C2H6 adsorbate on the silicon-terminated (111) face of TiSi2 in the C54 structure | optB88-vdW//rev-vdW-DF2 (remark: the same calculation in rev-vdW-DF2 missed its lab check on binding energies) | adsorption Gibbs free energy ΔG_ads(T, p) at T = 200 °C and p = 10 Pa, harmonic approximation 0.67 eV | adsorption Gibbs free energy ΔG_ads(T, p) at T = 300 °C and p = 10 Pa, harmonic approximation 0.85 eV | adsorption Gibbs free energy ΔG_ads(T, p) at T = 400 °C and p = 10 Pa, harmonic approximation 1.03 eV
AlBr adsorbed on Mo(110) | rev-vdW-DF2 (remark: this method missed its lab check on binding energies; some starts fell apart, so it may be short-lived) | adsorption Gibbs free energy ΔG_ads(T, p) at T = 200 °C and p = 10 Pa, harmonic approximation -1.54 eV | adsorption Gibbs free energy ΔG_ads(T, p) at T = 300 °C and p = 10 Pa, harmonic approximation -1.30 eV | adsorption Gibbs free energy ΔG_ads(T, p) at T = 400 °C and p = 10 Pa, harmonic approximation -1.07 eV
C6H6 adsorbed on Si-terminated hexagonal MoSi2(10-11) | rev-vdW-DF2 (remark: this method missed its lab check on binding energies) | adsorption Gibbs free energy ΔG_ads(T, p) at T = 200 °C and p = 10 Pa, harmonic approximation 0.60 eV | adsorption Gibbs free energy ΔG_ads(T, p) at T = 300 °C and p = 10 Pa, harmonic approximation 0.81 eV | adsorption Gibbs free energy ΔG_ads(T, p) at T = 400 °C and p = 10 Pa, harmonic approximation 1.02 eV
adsorbed CH2CCH2 on Ir(111) | optB88-vdW//rev-vdW-DF2 (remark: the same calculation in rev-vdW-DF2 missed its lab check on binding energies) | adsorption Gibbs free energy ΔG_ads(T, p) at T = 200 °C and p = 10 Pa, harmonic approximation -1.14 eV | adsorption Gibbs free energy ΔG_ads(T, p) at T = 300 °C and p = 10 Pa, harmonic approximation -0.87 eV | adsorption Gibbs free energy ΔG_ads(T, p) at T = 400 °C and p = 10 Pa, harmonic approximation -0.60 eV